Computed values

r²SCAN predicts that the cesium titanium vanadium fluoride CsTiVF6 (F-43m, cubic) has a magnetic moment of 0.00 μB per atom.